- LaRu4P12 (Im-3): B3LYP E_f -0.71 eV atom⁻¹